Computed values

r²SCAN gives substitutional rhodium on the hafnium site in baddeleyite-type HfO<sub>2</sub> (N↑ − N↓ equivalent to 1 μB at q = -2 and 0 μB at q = -3, higher-lying local minimum at q = -2) (remark: the host also self-traps holes; such values missed their lab check) an emission FWHM at 0 K for hole capture in charge state -3 of 0.46 eV.